Calculated properties

1. Bi2 La1 Pb1 in P4/mmm: DFT (LDA) (remark: doubtful: the cell and its end members may not have kept one structure) ΔH<sub>mix</sub> relative to LaPb<sub>3</sub> (Pm-3m) and LaBi<sub>3</sub> (Pm-3m) 1.012 meV atom⁻¹
2. Bi1 La1 Pb2 in P4/mmm: MACE-MPA-0 (machine-learned potential) (remark: doubtful: the cell and its end members may not have kept one structure) ΔH<sub>mix</sub> relative to LaPb<sub>3</sub> (Pm-3m) and LaBi<sub>3</sub> (Pm-3m) -8.103 meV atom⁻¹